amorphous SiO2 with 4.1 OH per nm², MoO2Cl2 adsorbed on a full inhibitor layer of 1,3-diisopropylimidazol-2-ylidene (bound by IiPr + H* → C9H17N2*; 0.7 per nm²), 1.45 nm² cell, gas at 10 Pa; transition-state theory on HSE06-D3(BJ)//r²SCAN+rVV10 (remark: not checked against measurements; one patch of a glass that a learned potential made; the slab has a lower form; with estimated vibrations); log₁₀ of the equilibrium fractional surface coverage of the undissociated molecule at 400 °C, reactions excluded -1.9